{"formula": "beta-Si3N4", "sg": "P63/m", "case": "Hf on Si's site, neutral, 1e20 defects/cm³, averaged over directions", "xc": "HSE06 (partly with r2SCAN force constants) + T-matrix and Boltzmann transport", "remark": "the same calculation in r2SCAN missed its lab check; this method makes the pure crystal's conductivity far too high", "added thermal resistivity at 300 K [m K/kW]": 13}
{"formula": "Cu(iPr-amd) adsorbed on Cu(111)", "case": "iPr-amd: N,N'-diisopropylacetamidinate", "xc": "detailed balance with unit sticking on r2SCAN+rVV10//rev-vdW-DF2", "remark": "the same calculation in rev-vdW-DF2 missed its lab check on binding energies", "log10 of the desorption rate constant in s⁻¹ (200 °C)": -17.8, "log10 of the desorption rate constant in s⁻¹ (300 °C)": -11.3, "log10 of the desorption rate constant in s⁻¹ (400 °C)": -6.8}
{"formula": "the gas-phase dissociative ionization e⁻ + HfH(NMe2) → HfH⁺ + NMe2 + 2 e⁻", "xc": "PBE0-D3(BJ)//ωB97X-D3(BJ)", "remark": "not checked against measurements; the spin-orbit correction may lower a closed shell slightly too much", "thermochemical threshold energy at 0 K [eV]": 10.82}
{"formula": "Si-terminated C54 TiSi2(010) with a flat, clean surface", "case": "cut with its top layer 0.72 Å above the next (Ti) layer, primitive surface cell, with a the shortest axis and c the longest", "xc": "r²SCAN", "remark": "the bare face reconstructs in a wider cell", "relaxation of the top interlayer spacing (negative if it contracts) [%]": -17.3}
{"formula": "amorphous In-Ga-Zn oxide (In:Ga:Zn = 5:1:3)", "case": "In atom (neighbours O at 2.07, 2.10, 2.12, 2.15 and 2.29 Å; nearest metal In at 3.21 Å; 3.31 Å from the defect) at an O vacancy holding one H (charge 0; as H on metal; the missing O was bonded to 2 In, 1 Ga and 1 Zn; nearest metals In at 2.0 Å, In at 2.0 Å, In at 2.6 Å, In at 3.3 Å and Ga at 3.5 Å)", "xc": "r²SCAN", "remark": "a learned potential made the glass; the structure isn't a minimum in HSE06; it may ionize in a larger cell; this form is never the stable one in HSE06", "net s spin on the atom (in its PAW sphere) [electrons]": 0.006, "net p spin on the atom (in its PAW sphere) [electrons]": 0.001, "net d spin on the atom (in its PAW sphere) [electrons]": 0.000}
{"formula": "Rh", "sg": "Fm-3m, #225", "case": "migration of the Mo(Rh)–Va(Rh) pair, path: the lowest for long-range travel", "xc": "r²SCAN", "migration barrier [eV]": 2.03}
{"formula": "cubic In2O3", "case": "Ag atom occupying an In lattice site, In(C2) site, charge q = 0, n_def = 1e20 cm⁻³", "xc": "r2SCAN + T-matrix and Boltzmann transport", "remark": "this method missed its lab check; the change in the bonds probably reaches beyond the atoms calculated", "lattice thermal conductivity at 200 K [W/(m K)]": 21.3, "lattice thermal conductivity at 400 K [W/(m K)]": 9.30, "lattice thermal conductivity at 600 K [W/(m K)]": 6.20}
{"formula": "one Cl atom replacing one O atom in amorphous In-Ga-Zn oxide (In:Ga:Zn atomic ratio 1:4:1)", "case": "in place of an O atom that had two Ga neighbors at 1.83 and 1.87 Å and one In neighbor at 2.25 Å", "xc": "HSE06 (relaxed in HSE06)", "remark": "a learned potential made the glass; not checked against measurements; one site in one model", "transition level below conduction band (+1/-1) [eV]": -0.49}